r²SCAN predicts that CdPb<sub>2</sub>SnTe<sub>4</sub> [Cccm] (+1.6% strain along the [100] axis, no transverse cell relaxation) has a density of states within about 0.4 eV of the Fermi level of 0.074 states/eV per atom, an energy relative to the unstrained cell of 1.762 meV/atom and a uniaxial stress, positive in tension of 1.147 GPa.
PBEsol predicts that InN<sub>2</sub>Zr [R-3m] has a density of states within about 0.4 eV of the Fermi level of 0.362 states/eV per atom and an energy relative to the P4/mmm order of 30.62 meV/atom.